Crystal, Symmetry, Case, Theory, Work function [eV]
Au₄V, I4/m, "(110) surface, slab thickness = 13.6 Å", DFT-PBEsol, 5.00
Mo₆W, R3̄, "(112̄0) surface, slab thickness = 11.7 Å", DFT-PBE, 3.87
CN₂V₂Zr, P3m1, "(112̄0) surface, slab thickness = 4.5 Å", DFT-r2SCAN, 3.50
B2 AuLu, -, "(110) surface, slab thickness = 12.3 Å", DFT-PBEsol, 3.62
CoB (cobalt monoboride), Pnma, "(001) surface, slab thickness = 5.8 Å", DFT (LDA), 5.40
Sb2Se3, -, "neutral Se-on-Sb antisite (6-fold site) in a sheet, 30-atom cell", DFT-PBEsol, 4.39
As₂LiSn₂, -, "(112̄0) surface slab, roughly 8 Å in thickness, outermost Sn sites occupied by Ga", DFT-r2SCAN, 4.60
CInNZr, -, "(110) surface slab, thickness t ≈ 9 Å (ordered-cell indices), Tl substitution at the outermost In sites", DFT-PBEsol, 3.34